Simulation summary

Within LDA, Ag₂MgGeS₄ (P4̄2m) is found to have an average volume per atom of 21.5 Å3/atom.
MnCrV₄ (P4/mmm) was studied in PBEsol, where its average volume per atom equals 12.1 Å3/atom.
Within HSE06, ordered Ba₀.₈Ca₀.₂Te (I4/mmm) ((110) plane strained biaxially by +2.4%) is found to have an average volume per atom of 43.4 Å3/atom.
W₂CrV₃ (Amm2) was studied in SevenNet-0 (machine-learned potential), where its average volume per atom equals 14.0 Å3/atom.
Within PBEsol, Mg2GaSi (Amm2) (-0.75% uniaxial strain along [100]) is found to have an average volume per atom of 19.0 Å3/atom.
Within r2SCAN, Hg₂AgBSe₄ (I4̄) ((001) plane strained biaxially by +0.8%) is found to have an average volume per atom of 24.3 Å3/atom.
RuRh2 (I4/mmm) was studied in MS0, where its average volume per atom equals 13.5 Å3/atom.
Within HSE06, SnSi₆C (Pm) ((100) plane strained biaxially by -1.5%) is found to have an average volume per atom of 18.0 Å3/atom.